[r²SCAN+rVV10] orthorhombic N2 Na1 Ta1 (Pmmn, No. 59): average volume per atom = 11.7 Å^3/atom
[r2SCAN] cubic Al1 Ti2 W1 (Fm-3m, No. 225): average volume per atom = 15.9 Å^3/atom
[r2SCAN] Sc4As3Se (Cmmm): average volume per atom = 20.5 Å^3/atom
[HSE06] monoclinic Al3H6B2C3P5O20 (P21, No. 4): average volume per atom = 11.8 Å^3/atom
[r2SCAN] antiperovskite Sr3BiN: average volume per atom = 28.5 Å^3/atom
[r2SCAN] Ag16FeAl7B8O32 (P1): average volume per atom = 10.9 Å^3/atom
[HSE06+D3] monoclinic As1 P1 S3 (P21/c, No. 14): average volume per atom = 21.5 Å^3/atom
[r2SCAN] tetragonal F6 Mg2 Ru1 (P42/mnm, No. 136): average volume per atom = 11.5 Å^3/atom